Computed values

With optB88-vdW//r2SCAN+rVV10, we obtain for the reaction Hf(NMe2)4 → Hf(NMe2)3* + NMe2* (Hf(NMe2)4 = tetrakis(dimethylamido)hafnium) at a full inhibitor layer of (dimethylamino)dimethyl(octyl)silane (bound by SiMe2(nOct)(NMe2) → SiC12H28N* + ½ H2; 1.9 per nm²), less one molecule per cell, on bare Ru(0001) surface (1.57 nm² surface unit cell) (remark: not checked against measurements; the reference layer relaxed to a lower form) a transition-state energy (relative to the separated reactants) of 0.61 eV, an activation barrier (from the adsorbed state) of 1.89 eV, a shift of the transition-state energy by the inhibitor (inhibited less uninhibited surface, each at its best site) of 3.17 eV and a reaction energy (from the separated reactants to the adsorbed products) of 0.25 eV.
With transition-state theory on r2SCAN+rVV10, we obtain for RuO4 adsorbed on a full inhibitor layer of butyl(dimethylamino)dimethylsilane (bound by SiMe2(nBu)(NMe2) → SiC8H20N* + ½ H2; 1.3 per nm²) on bare Cu(111) surface (1.48 nm² surface unit cell) (remark: not checked against measurements; with estimated vibrations) a Arrhenius activation energy of molecular desorption (250 °C) of 4.07 eV, a log10 of the prefactor of molecular desorption in s⁻¹ (250 °C) of 17.0, a log10 of the rate constant of molecular desorption in s⁻¹ (150 °C) of -31.4, a log10 of the rate constant of molecular desorption in s⁻¹ (250 °C) of -22.2 and a log10 of the rate constant of molecular desorption in s⁻¹ (350 °C) of -15.9.